Within DFT (r2SCAN), cubic Sc3Ir4Al8 (space group Fm-3m) is found to have an unscreened intraband plasma energy of 2.22 eV, an energy of the lowest-lying plasmon of 18.38 eV, a fraction of incident sunlight absorbed by an opaque specimen of 48 %, a T_vis of a 10 nm film of 33 % and an average imaginary part of the interband relative permittivity (800–2500 nm) of 33.

Within r2SCAN+rVV10, rhombohedral PtRhTe2 (space group R3m) is found to have a hyperbolic bandwidth of 0.00 eV and an average imaginary part of the interband relative permittivity (800–2500 nm) of 32.

cubic RhPtGe (space group F-43m) was studied in DFT (r2SCAN), where its compression modulus equals 206 GPa.

hexagonal Y10In3Bi3 (space group P-62m) was studied in DFT (r2SCAN), where its density of states at the Fermi level with spin-orbit coupling equals 0.41 per eV per atom.

Within DFT (r2SCAN), cubic CoRh2Zn (space group Fm-3m) is found to have a cell volume per atom of 13.2 Å3/atom.

Within hybrid DFT (HSE06), Cu3Cr8GeS16 (space group R3m) is found to have a calculated energy band gap of 0.00 eV.

orthorhombic Ba2TaOS3 (space group Immm) was studied in DFT (r2SCAN), where its unscreened intraband plasma energy equals 2.62 eV, its minimum unscreened plasma energy over polarizations equals 0.58 eV, its energy of the lowest-lying plasmon equals 1.54 eV, its interband transition threshold equals 1.13 eV, its transparency window width above the plasmon energy equals 0.80 eV and its fraction of incident sunlight absorbed by an opaque specimen equals 73 %.

tetragonal La3YSn12 (space group P4/mmm) was studied in DFT (r2SCAN) (remark: metallic, and in good metals electrons carry most of the heat), where its K/μ equals 2.40, its longitudinal speed of sound equals 3.57 km s⁻¹, its shear-wave speed c_s equals 1.85 km s⁻¹, its mean acoustic wave velocity equals 2.07 km s⁻¹, its Debye temperature equals 205 K and its glass limit of κ_lat equals 0.45 W/(m K).

rhombohedral Fe3Al (space group R-3m) was studied in DFT (r2SCAN), where its V_zz(Fe) equals 5.60 ×10²¹ V/m², its iron electric field gradient (EFG) asymmetry parameter equals 0.22, its V_zz(Al) equals 1.06 ×10²¹ V/m², its aluminum electric field gradient (EFG) asymmetry parameter equals 0.00, its absolute value of the nuclear quadrupole coupling constant of aluminum equals 3.77 MHz and its highest Al NQR frequency equals 1.13 MHz.

The 119Sn Mössbauer spectrum of monoclinic In7SnBi5 (space group Cm) was studied in r2SCAN+rVV10, where its isomeric shift of Sn referred to CaSnO3 or SnO2 equals 2.74 mm/s, its quadrupolar splitting for Sn equals 0.13 mm/s, its V_zz(Sn) equals -1.48 ×10²¹ V/m² and its tin electric field gradient (EFG) asymmetry parameter equals 0.51.

Within DFT (r2SCAN), orthorhombic ScVAl (space group Imma) is found to have an average QTAIM atomic volume of Sc of 12.8 Å³, an average QTAIM atomic volume of V of 19.0 Å³ and an average QTAIM atomic volume of Al of 22.7 Å³.

rhombohedral FeCuSb (space group R3m) was studied in DFT (r2SCAN), where its density of states at the Fermi level with spin-orbit coupling equals 0.50 per eV per atom.

Within DFT (r2SCAN), orthorhombic ZrV14W (space group Cmmm) is found to have a partial DOS of Zr 4d states at E_F per eV and Zr atom of 0.74, a partial DOS of V 3d states at E_F per eV and V atom of 1.05 and a partial DOS of W 5d states at E_F per eV and W atom of 0.55.

orthorhombic MnF5 (space group Pbcm) was studied in r2SCAN+U+rVV10, where its nearest-neighbour bond length d(Mn–F) equals 1.70 Å.

iridarsenite (IrAs2) was studied in r2SCAN shifted to the HSE06 gap, where its zero-frequency electronic refractive index equals 4.07, its optical dielectric constant equals 16.5, its n at 589 nm equals 5.01, its zero-frequency electronic birefringence Δn(0) equals 0.184, its birefringence at 589 nm equals 0.462 and its direct absorption edge (α = 1 μm⁻¹) equals 1.66 eV.

Within DFT (r2SCAN), monoclinic Ti3Au4Zn2 (space group C2/m) is found to have a density of states at the Fermi level with spin-orbit coupling of 0.50 per eV per atom.